First-principles data

1. rhombohedral Pb₇Se₆Te (R3m): r2SCAN volume 39.1 Å³/atom
2. cubic IrMnZrGe (F4̄3m): LDA volume 14.2 Å³/atom
3. trigonal Al₂MoTi₃ (P3̄m1), +0.75% uniaxial strain along [0001]: MS-B86bl volume 16.2 Å³/atom
4. ReTe2 (P63/mmc): rev-vdW-DF2 volume 26.2 Å³/atom